{"compound": "CuIrRh6", "space_group": "#123", "method": "DFT-r2SCAN", "maximum ρλ over the transport axes [×10⁻¹⁶ Ω m²]": 7.67}
{"compound": "Sr2In7Ge", "space_group": "P-4m2", "method": "DFT-r2SCAN", "volume per atom [Å³/atom]": 28.7}
{"compound": "In2Ni2Zn", "space_group": "#71", "method": "DFT-r2SCAN", "number of electrons in occupied 3d states per Ni atom": 9.0, "DOS-weighted average of E − EF over occupied Ni 3d states [eV]": -1.86, "number of electrons in occupied 3d states per Zn atom": 10, "DOS-weighted average of E − EF over occupied Zn 3d states [eV]": -7.52, "number of electrons in occupied 5s states per In atom": 1.2, "DOS-weighted average of E − EF over occupied In 5s states [eV]": -5.85}
{"compound": "Bi3Br7S", "space_group": "#156", "method": "r2SCAN+rVV10", "electron effective mass for density of states calculations [m0]": 0.82, "effective density of states in the conduction band at 300 K [per cm³]": 1.9e+19, "CB1–CB2 separation [eV]": 0.49, "effective mass of holes [m0]": 3.1, "mdh* [m0]": 11, "effective DOS Nv (T = 300 K) [per cm³]": 8.6e+20}
{"compound": "PaS8Sb3Tl3", "space_group": "#166", "method": "DFT-HSE06", "calculated band gap [eV]": 0.74}
{"compound": "F3Y", "space_group": "#194", "method": "DFT-HSE06", "calculated band gap [eV]": 9.79}
{"compound": "IrSc3Si3", "space_group": "#12", "method": "DFT-r2SCAN", "number of electrons in occupied 3d states per Sc atom": 1.9, "DOS-weighted average of E − EF over occupied Sc 3d states [eV]": -1.99, "number of electrons in occupied 5d states per Ir atom": 8.1, "DOS-weighted average of E − EF over occupied Ir 5d states [eV]": -3.67, "number of electrons in occupied 3p states per Si atom": 3.1, "DOS-weighted average of E − EF over occupied Si 3p states [eV]": -3.48}
{"compound": "AuCu6Pt", "space_group": "#123", "method": "DFT-r2SCAN", "elastic tensor component C11 [GPa]": 228, "elastic tensor component C12 [GPa]": 148, "elastic tensor component C13 [GPa]": 152, "elastic tensor component C33 [GPa]": 225, "elastic tensor component C44 [GPa]": 92.9, "elastic tensor component C66 [GPa]": 88.8}